Computed values

Crystal	Space group	Theory	Remark	Average distance between W and its 2 nearest neighbours [Å]
ordered Mo<sub>1.5</sub>W<sub>0.5</sub>CrPdN	Fmmm, #69	r2SCAN	doubtful	2.032
ordered Mo<sub>0.5</sub>W<sub>1.5</sub>CrPdN	Fmmm, #69	r2SCAN	-	2.037